First-principles data

At the harmonic transition-state theory on optB88-vdW//rev-vdW-DF2 level, bond cleavage in Ta(CH3)2(NH2)Cl2* yielding Ta(CH3)2(NH)Cl2* + H* on ε-TaN(10-11) terminated by N atoms (remark: the same calculation in rev-vdW-DF2 missed its lab check on barriers; a bond is so stretched that an adsorbate may be little more than its pieces; the barrier may be far too high, as the path may not begin at the reactant's lowest pose) shows a base-10 logarithm of the forward reaction rate constant in s⁻¹ at 200 °C of 2.2, a base-10 logarithm of the forward reaction rate constant in s⁻¹ at 300 °C of 4.4 and a base-10 logarithm of the forward reaction rate constant in s⁻¹ at 400 °C of 5.9.
According to harmonic transition-state theory on r2SCAN+rVV10//rev-vdW-DF2, the reaction PH* → H* + P* on Al/Cu-terminated θ-CuAl2(101) (remark: the same calculation in rev-vdW-DF2 missed its lab check on barriers) has a base-10 logarithm of the forward reaction rate constant in s⁻¹ at 200 °C of 8.8, a base-10 logarithm of the forward reaction rate constant in s⁻¹ at 300 °C of 9.5, a base-10 logarithm of the forward reaction rate constant in s⁻¹ at 400 °C of 10.0 and a log₁₀(k_−1/s⁻¹), reverse step, per site with θ = 1 for each reacting adsorbate, T = 300 °C of 6.6.
At the harmonic transition-state theory on r2SCAN+rVV10//rev-vdW-DF2 level, the CCHC(CC)CC* fragmentation step giving CCHCCC* + C2* on a RuAl(110) slab with an Al/Ru mixed termination (remark: the same calculation in rev-vdW-DF2 missed its lab check on barriers; the slab's lower magnetic state isn't used) shows a base-10 logarithm of the forward reaction rate constant in s⁻¹ at 200 °C of 0.5, a base-10 logarithm of the forward reaction rate constant in s⁻¹ at 300 °C of 2.8, a base-10 logarithm of the forward reaction rate constant in s⁻¹ at 400 °C of 4.4 and a log₁₀(k_−1/s⁻¹), reverse step, per site with θ = 1 for each reacting adsorbate, T = 300 °C of 3.9.
According to harmonic transition-state theory on r2SCAN+rVV10//rev-vdW-DF2, the reaction Zr(CH3)2Cp2* → Zr(cyclo[CCHCHCHCH])(CH3)2(Cp)* + H* on Al-terminated D023-ZrAl3(110) (remark: the same calculation in rev-vdW-DF2 missed its lab check on barriers) has a base-10 logarithm of the forward reaction rate constant in s⁻¹ at 200 °C of 5.2, a base-10 logarithm of the forward reaction rate constant in s⁻¹ at 300 °C of 6.5, a base-10 logarithm of the forward reaction rate constant in s⁻¹ at 400 °C of 7.4, a log₁₀(k_−1/s⁻¹), reverse step, per site with θ = 1 for each reacting adsorbate, T = 300 °C of 1.5 and a log10 of the reactive sticking coefficient at 300 °C of -4.9.
At the harmonic transition-state theory on optB88-vdW//rev-vdW-DF2 level, the step in which adsorbed CCCH2O and adsorbed O react to give adsorbed CCCHO and adsorbed OH on Ir(100) (remark: the same calculation in rev-vdW-DF2 missed its lab check on barriers) shows a log10(k_f/s⁻¹) at 200 °C, per site at unit coverages of 1.1, a log10(k_f/s⁻¹) at 300 °C, per site at unit coverages of 3.1, a log10(k_f/s⁻¹) at 400 °C, per site at unit coverages of 4.6 and a log₁₀(k_−1/s⁻¹), reverse step, per site with θ = 1 for each reacting adsorbate, T = 300 °C of 0.1.
At the harmonic transition-state theory on r2SCAN+rVV10//rev-vdW-DF2 level, the reaction Hf(N(CH3)2)3Cp(NH)* → Hf(N(CH3)2)2Cp(NH)* + N(CH3)2* on Hf/N-terminated HfN(100) (remark: the same calculation in rev-vdW-DF2 missed its lab check on barriers) shows a base-10 logarithm of the forward reaction rate constant in s⁻¹ at 200 °C of 7.9, a base-10 logarithm of the forward reaction rate constant in s⁻¹ at 300 °C of 8.8, a base-10 logarithm of the forward reaction rate constant in s⁻¹ at 400 °C of 9.5 and a log₁₀(k_−1/s⁻¹), reverse step, per site with θ = 1 for each reacting adsorbate, T = 300 °C of 3.6.
At the harmonic transition-state theory on optB88-vdW//rev-vdW-DF2 level, the reaction CH3CH2CH2CH3* → CH3CH2CH2CH2* + H* on Rh(100) (remark: the same calculation in rev-vdW-DF2 missed its lab check on barriers) shows a base-10 logarithm of the forward reaction rate constant in s⁻¹ at 200 °C of 7.3, a base-10 logarithm of the forward reaction rate constant in s⁻¹ at 300 °C of 8.2, a base-10 logarithm of the forward reaction rate constant in s⁻¹ at 400 °C of 8.8, a log₁₀(k_−1/s⁻¹), reverse step, per site with θ = 1 for each reacting adsorbate, T = 300 °C of 7.9 and a log10 of the reactive sticking coefficient at 300 °C of -1.8.
At the harmonic transition-state theory on RPBE//rev-vdW-DF2 level, cleavage of chlorine from surface-bound AlClI, with AlI and Cl both staying adsorbed, on NiAl(100) terminated by aluminum shows a base-10 logarithm of the forward reaction rate constant in s⁻¹ at 200 °C of 10.3, a base-10 logarithm of the forward reaction rate constant in s⁻¹ at 300 °C of 10.7, a base-10 logarithm of the forward reaction rate constant in s⁻¹ at 400 °C of 10.9 and a log₁₀(k_−1/s⁻¹), reverse step, per site with θ = 1 for each reacting adsorbate, T = 300 °C of 5.9.